[PW6B95-D3(BJ)//ωB97X-D3(BJ)] Cu(acac)2 + NH₂ → Cu(CH₃C(O)CHC(CH₂)O)(acac) + NH₃ in the gas phase, acac: acetylacetonate (remark: the same calculation in ωB97M-V missed its lab check on activation energies): activation enthalpy at 298 K (from separated reactants, triplet path) = 17.6 kJ/mol